Q: What does rev-vdW-DF2 give for As1 Cl1 F4 Sn4 (space group Cm, monoclinic) (under biaxial strain of +3% in the (010) plane)?
A: The atomic volume is 22 Å³ per atom.